Calculated properties

N12 gives CsNaGe2F6 (Pm) an average electron effective mass of 1.26 m0.

LDA predicts that SrMgO2 (P4/nmm) has an average electron effective mass of 0.42 m0.

optB86b-vdW gives Rb2Sn2PSb (P3m1) an average electron effective mass of 0.28 m0.

GGA-PBEsol predicts that Ga2Al2B3As7 (I-4m2) has an average electron effective mass of 0.30 m0.

r²SCAN predicts that AuAs3O8 (C2/m) has an average electron effective mass of 0.61 m0.

r²SCAN gives NaMg4PAs2 (P4/mmm) an average electron effective mass of 0.40 m0.

r²SCAN predicts that ScIn2AlN4 (Cmmm) has an average electron effective mass of 0.18 m0.

LDA predicts that GaPSe4 (P-42c) has an average electron effective mass of 0.90 m0.

LAK gives RaIn2Br6 (R3) an average electron effective mass of 0.98 m0.

SCAN gives RbAlPH (P6_3mc) an average electron effective mass of 0.43 m0.

r²SCAN gives Ca2LaNbO6 (R3) (remark: doubtful) an average electron effective mass of 2.73 m0.

GGA-PBEsol predicts that PbZnS2 (Pmn2_1) has an average electron effective mass of 0.41 m0.

r²SCAN predicts that LiBeAs (P6_3mc) has an average electron effective mass of 0.39 m0.

r²SCAN predicts that GaAl2BAs4 (Pmm2) has an average electron effective mass of 0.21 m0.

rMS-RPBEl gives Cs2La2SSe3 (P3m1) an average electron effective mass of 0.70 m0.

GGA-PBEsol predicts that Ba2CuAgCd2S5 (Cm) has an average electron effective mass of 0.23 m0.

GGA-PBEsol gives LaLuCu2O2Te2 (P4mm) an average electron effective mass of 1.93 m0.

r2SCAN+D3(BJ)-ATM predicts that Bi3SbO8 (P-1) has an average electron effective mass of 0.94 m0.

r²SCAN predicts that LiLuC2O6 (R-3) has an average electron effective mass of 1.04 m0.

GGA-PBEsol predicts that Na2SrSnS4 (I-42m) has an average electron effective mass of 0.34 m0.

r²SCAN predicts that K5NaO2Po (P4/mmm) has an average electron effective mass of 0.40 m0.

r2SCAN+D3(BJ) gives K2In2SiGe3O12 (P1) an average electron effective mass of 0.36 m0.

v2-sregTM gives LiZnSBr (P3m1) an average electron effective mass of 0.23 m0.

mBEEF predicts that sodium aluminum molybdate (P-3m1) (remark: doubtful) has an average electron effective mass of 2.82 m0.

LDA gives GaAl4P2As3 (R3m) an average electron effective mass of 0.34 m0.

HISS predicts that NaCaLaCl6 (P3) has an average electron effective mass of 1.19 m0.

SCAN gives BeMg3S2Te2 (R3m) an average electron effective mass of 0.27 m0.

HSE gives In4C2SSe (I-4) an average electron effective mass of 0.10 m0.

LDA gives Ga2Al4P3As3 (P3m1) an average electron effective mass of 0.29 m0.

LDA+U gives SrPbV2O8 (P-3) (remark: doubtful) an average electron effective mass of 4.96 m0.

GGA-PBEsol gives Cs3KAg2P2 (Pm) (remark: doubtful) an average electron effective mass of 0.43 m0.

r²SCAN predicts that Rb2LiInBr2Cl4 (P-1) has an average electron effective mass of 0.69 m0.